Compound & Symmetry & System & Theory & Volume [Å³ per atom] \\
\hline
ZrNi2P2 & I4/mmm & +0.5% biaxial strain in the (100) plane & r2SCAN+rVV10 & 13 \\